| Compound | System | Functional | Remark | Result |
|---|---|---|---|---|
| Mn substituting for Al at the Σ3 (111)[1-10] symmetric tilt grain boundary in CsCl-type NiAl | 3.52 solute atoms per nm² | r2SCAN + Landauer transport | this method missed its lab check on pure metals' clean boundaries; what a magnetic solute adds depends strongly on the functional; may not be converged | added area-specific resistance vs. the undoped boundary 0.267 fΩ m²; areal resistance 0.966 fΩ m²; average electron reflection coefficient 51.1 %; Landauer conductance per unit area 0.5286 ×10¹⁵ S/m² |
| gas-phase reaction InMe2(NCO) → InMe2 + NCO | - | PBE0-D3(BJ) | not checked against measurements | bond-breaking enthalpy at 298 K 398.8 kJ/mol; reaction entropy ΔSr (298 K, 1 bar) 159 J/(mol K) |
| INT2 for Si–O cleavage by NH3 in the SiO2 cluster model SiF3-OSiH3 in aqueous solution | 3 further explicit waters, etchant at 1 mol/L, associative path; at this point: adduct | ωB97M-V/SMD//B3LYP-D4 | - | bond order (Wiberg) of the Si–O linkage to the departing fragment 0.59; IAO partial charge of the central Si 1.94 e; charge of the departing O atom in the intrinsic atomic orbital basis -1.00 e; bond order (Wiberg) of the new Si–N linkage 0.45 |
| surface step NH* + O* → OH* + N* over Si-terminated MoSi2(112) (tetragonal phase) | - | harmonic transition-state theory on r2SCAN+rVV10//rev-vdW-DF2 | the same calculation in rev-vdW-DF2 missed its lab check on barriers; the surface itself rearranges | lg(k_rev/s⁻¹) at 300 °C, site-normalised, unit coverages 6.6 |
| amorphous oxide of In and Ga in the atomic ratio 1:1 | O atom (neighbours Ga at 1.81 Å (which has 5 O), In at 2.06 Å (5 O), In at 2.10 Å (5 O); 2.47 Å from the defect) at interstitial H (charge -1; as H on metal; nearest metals Ga at 1.7 Å, In at 2.0 Å, Ga at 3.3 Å, In at 3.3 Å and In at 3.4 Å) | r2SCAN ΔSCF | not checked against measurements; a learned potential made the glass; usually not the lowest form at this charge; without the cell's charged background, about 0.2 eV higher per unit of positive charge | core-electron binding energy shift ΔCEBE of O 1s from the O mean in the defect-free film -0.68 eV |
| perovskite SrTiO3 supercell of 8 formula units with 2 Ti replaced by Al and 1 O removed | lowest arrangement found, stress-free, space group Amm2, pseudocubic axes a ≤ b ≤ c, single domain at 0 K and fixed strain | PBEsol | the same calculation in r2SCAN+rVV10 missed its lab check; a very soft mode makes the permittivity uncertain along one axis; functionals disagree over twofold along one direction; the cell is polar, so this may be a frozen ferroelectric's response; omits the quantum motion that keeps real SrTiO3 non-polar | lowest principal static dielectric constant 94.1; middle eigenvalue of the static dielectric tensor 107; ε_static (largest eigenvalue) 3000 |
| polar Pca2₁ HfO2 with cation-site fractions of 12.5% Ga and 12.5% Ta | zero stress, single Hf24Ga4Ta4O64 SQS, single domain, axis 1 ∥ long axis, axis 3 ∥ P (fluorite reference) | PBEsol | not checked against measurements; functionals disagree widely | effective piezoelectric coefficient d33,f of a clamped film along c -4.63 pm/V |
| flat, adsorbate-free fcc Al(100) surface | slab cell with in-plane area A = 128 Å^2 | r2SCAN | - | surface interlayer relaxation Δd12/d0 (negative for contraction) 0.9 % |